Simulation summary

Compound  Symmetry  Case  Theory  Remark  Result
Fe5Ni6Cu  Cmmm  (010) surface, 15.8 Å film  DFT-r2SCAN  -  DOS within ~0.2 eV of EF 0.659 states/eV per atom; spin polarization around the Fermi energy -55.87 %; largest local spin magnetic moment μ_spin 3.306 μ_B
SrAu4In  F-43m  -  DFT-HSE06  doubtful: it includes the strain energy of another functional's geometry  formation energy -0.42 eV atom⁻¹